We ran HSEsol on an As_Si center (site 8 of 9) in GeSi3 in P3m1, #156 (on 1 of 36 sublattice sites) and found that its calculated widest gap near the Fermi level is 0.433 eV and its calculated gap between filled and empty levels is 0.000 eV.
We ran SCAN on a S_P center in cubic BP (on 1 of 27 sublattice sites) and found that its calculated widest gap near the Fermi level is 1.450 eV and its calculated gap between filled and empty levels is 0.000 eV. As measured, undoped BP (F-43m) has a band gap of 2.0 eV (298 K).